Calculated properties

monoclinic SnGeSi4N8 (Pm, monoclinic) | GGA-PBE | lattice constant a: 7.889 Å | lattice constant b: 3.039 Å | lattice constant c: 7.966 Å